| formula | theory | remark | result |
|---|---|---|---|
| an O vacancy in amorphous In-Zn oxide (In:Zn = 1:2) | HSE06 | a learned potential made the glass; not checked against measurements; the RPA puts such levels lower in energy; some of its traps are shallow in r2SCAN, and may ionise in a larger cell | inter-sample standard deviation of the +2/0 thermodynamic charge transition level, between the lowest-energy sites of each charge state 0.11 eV |
| amorphous indium silicon zinc oxide (In:Si:Zn = 3:1:2 in atomic ratio) with interstitial hydrogen | HSE06 | a learned potential made the glass; not checked against measurements; the RPA puts such levels lower in energy | sample-to-sample standard deviation of the transition level ε(+1/-1) between the lowest-energy sites of the respective charge states, with only the hydride counted at q = -1 0.14 eV |